Crystal  System  Method  Remark  Stable charge state across the In0.5Ga0.5As band gap [e]
As vacancy near the interface of Al2O3 on cation-terminated In0.5Ga0.5As(001)  4.8 Å into the In0.5Ga0.5As from interface 2, the lower cation-terminated (001) face of In0.5Ga0.5As against Al2O3, at a site bonded to 2 Ga + 2 In  HSE06 hybrid DFT  one site in one model; shallow levels aren't counted  1